{"compound": "rhombohedral ordered Cd0.6Hg0.4Se0.8Te0.2", "space_group": "R3m, rhombohedral", "method": "HSE06", "theoretical minimum direct band gap [eV]": 0.290}
{"compound": "rhombohedral BiCaSeS", "space_group": "R3m, rhombohedral", "method": "HSE06", "electronic DOS in a window of about ±0.2 eV centered on the Fermi energy [states/eV per atom]": 0.457, "average band velocity magnitude at E_F [10⁵ m/s]": 4.850}
{"compound": "orthorhombic MgSnPBi", "space_group": "I2_12_12_1, orthorhombic", "method": "PET-OMat-S (machine-learned potential)", "K_0 [GPa]": 38}
{"compound": "TeS", "space_group": "P63/mmc", "method": "TM", "electronic DOS in a window of about ±0.2 eV centered on the Fermi energy [states/eV per atom]": 0.560, "average band velocity magnitude at E_F [10⁵ m/s]": 7.963, "ΔE relative to P1 [meV/atom]": 272.6}
{"compound": "tetragonal Sn3ZnPt4Ce2", "space_group": "P-4m2, tetragonal", "system": "(110) in-plane biaxial strain of -0.75%", "method": "PET-OMat-S (machine-learned potential)", "ΔE vs. the undeformed cell [meV/atom]": -0.023, "avg. in-plane stress (+ = tension) [GPa]": -0.004}
{"compound": "Mo2Re2S5Te3", "space_group": "P3m1", "method": "HSE06+D3(BJ)", "V/N [A^3/atom]": 18.7}
{"compound": "tetragonal Ni2RhFe", "space_group": "P4/mmm, tetragonal", "method": "WC", "electronic DOS in a window of about ±0.2 eV centered on the Fermi energy [states/eV per atom]": 0.819, "average band velocity magnitude at E_F [10⁵ m/s]": 3.223, "DOS spin polarization near E_F [%]": -11.38, "highest spin magnetic moment among all atomic sites [μB]": 2.920}
{"compound": "trigonal manganese(II) perrhenate", "space_group": "P-3m1, trigonal", "system": "(0001) in-plane biaxial strain of +1%", "method": "HSE06+BSE", "remark": "not the ground state", "binding energy E_b of the lowest-energy direct exciton [eV]": 1.288, "photon energy of the first optically allowed exciton resonance [eV]": 2.841, "real part of the complex refractive index at 589 nm with excitonic effects": 2.054}